Simulation summary

Formula & Space group & Method & K$_0$ [GPa] \\
\hline
rhombohedral Ba$_3$Ag$_2$ & R$\bar{3}$, no. 148 & r2SCAN+rVV10 & 17 \\
monoclinic Sb$_3$Se$_2$ & C2/m, no. 12 & r2SCAN+rVV10 & 46 \\
monoclinic Ge$_5$Te$_6$ & C2/m, no. 12 & r2SCAN meta-GGA & 35 \\
monoclinic Co$_3$Al$_2$B$_2$ & P2/m, no. 10 & r2SCAN meta-GGA & 205 \\